Calculated properties

Calculations on AlCaRhZr (space group No. 216) with DFT-PBEsol yield a bulk modulus of 111 GPa.